Computed values

monoclinic ZrO2 (space group P21/c), C on O's site next to Ca on Zr's site, charge -2, on the O site with 3 Zr at 2.05 to 2.16 Å; r²SCAN; net Bader charge of one oxygen atom located 2.9 Å from the center of the defect, for the lower-valued of 2 kinds of site there: -1.29 e; partial charge q from Bader analysis of one O atom 2.9 Å away from the defect center, the higher in signed value of 2 types there: -1.19 e; average Bader charge of 2 O atoms 3.3 Å from the defect center: -1.34 e; Bader charge of one O atom 3.5 Å from the defect center: -1.35 e; Bader charge of one Zr atom 3.7 Å from the defect center: 2.55 e; average Bader charge of 2 O atoms 3.9 Å from the defect center: -1.35 e
baddeleyite-type hafnium(IV) oxide, (Al_Hf + Ba_Hf) complex, charge -3; r²SCAN; Bader charge of one O atom 1.1 Å from the defect center: -1.44 e; Bader charge of one O atom 2.0 Å from the defect center: -1.39 e; Bader charge of one O atom 2.2 Å from the defect center: -1.41 e; Bader charge of one O atom 2.8 Å from the defect center: -1.33 e; Bader charge of one Hf atom 2.9 Å from the defect center: 2.63 e; Bader charge of one Hf atom 3.0 Å from the defect center: 2.60 e
α-cristobalite SiO2(101) with 4.9 single silanols per nm², O atom (in C4H12NO3Si; bonded to H and O; donating an H bond to O) of the adsorbed product of the step O-SiH2(NEt2)* + O3 → O-SiH(NEt2)(OOOH)* (earlier: SiH2(NEt2)2 binds at O-H and loses NEt2 as HNEt2), coverage 0.61 per nm²; r²SCAN on r²SCAN+rVV10 geometries (remark: the product may have lower forms; less sure, as electrons probably drifted into a level that the hole pulls down); QTAIM charge of O in the presence of the core hole, including the hole's charge: -0.36 e; Bader electron gain ΔN of the adsorbate in response to core ionization (overestimates the transferred charge): 0.11
hexagonal La2O3(0001) hydroxylated to 10.0 OH groups/nm², surface O atom (bonded to 5 La; 3.3 Å below the adsorbate-free surface's top heavy atom) beside the adsorbed product of the step O-Zr(NEtMe)3* + H2O → O-Zr(NEtMe)2(OH)* + HNEtMe (earlier: Zr(NEtMe)4 binds at O-H and loses NEtMe as HNEtMe), coverage 0.83 per nm²; r²SCAN on r²SCAN+rVV10 geometries (remark: one of several forms of this termination; the surface is metastable, as it has a lower form; the product may have lower forms; a little less sure, as it converged slowly); QTAIM charge of O in the presence of the core hole, including the hole's charge: -0.85 e